SiGe (R3̄m, rhombohedral) by PW91 -> mean electron mass 0.05 electron masses
HfTiO4 (I41md) by DFT-PBEsol -> volume 11 Å³ per atom